Computed values

MgBi2Te4 [R-3m], shear strain of +1.2% between the [0001] and [1-100] directions; rVV10; lowest zone-center optical phonon frequency (negative if imaginary) 27.75 cm⁻¹
La2Ni3Ge [P-6m2]; SevenNet-l3i5 (machine-learned potential); lowest zone-center optical phonon frequency (negative if imaginary) 63.00 cm⁻¹
MgCdPb2P4 [I-4]; r²SCAN; lowest zone-center optical phonon frequency (negative if imaginary) 55.78 cm⁻¹; mean κ_lat (T = 300 K) 12.12 W/m-K; lattice thermal conductivity perpendicular to the c axis at 300 K 12.04 W/m-K; κL along the c axis at 300 K 12.28 W/m-K; average lattice thermal conductivity of the isotopically pure crystal at 300 K 12.34 W/m-K
CrNbC2 [Pmm2]; r²SCAN; lowest zone-center optical phonon frequency (negative if imaginary) 212.2 cm⁻¹
HfPtNiZn [F-43m]; HSE; lowest zone-center optical phonon frequency (negative if imaginary) 101.0 cm⁻¹
C15 NbCr2 [Fd-3m], -1.6% uniaxial strain along [001]; PET-OMat-S (machine-learned potential); lowest zone-center optical phonon frequency (negative if imaginary) 188.1 cm⁻¹
Al3TiRh4 [P4/mmm]; PET-OMAD-S (machine-learned potential); lowest zone-center optical phonon frequency (negative if imaginary) 136.8 cm⁻¹
Cs2Ag2TiS4 [C222]; PET-MAD-S 1.6 (machine-learned potential); lowest zone-center optical phonon frequency (negative if imaginary) 26.18 cm⁻¹